| crystal | space group | functional | result | measured |
|---|---|---|---|---|
| hexagonal GdFeNi4 (10-10) | P-6m2 | RPBE | energy of nitrogen adsorption with the revised Perdew–Burke–Ernzerhof (RPBE) functional -0.81 eV | - |
| luzonite Ga3AlAs4 | P-43m | the study of doping limits (r2SCAN+rVV10, against HSE06's band edges) | p-type Fermi level limit above E_v -0.61 eV; n-type doping limit below the CBM -0.13 eV | - |
| Cu6AlO8 | Immm | r2SCAN | average volume per atom 12.0 Å³/atom | - |
| 1T-TiTe2 | - | vdW-DF-cx | E_f -0.72 eV atom⁻¹ | formation enthalpy = -50.9 kcal/mol |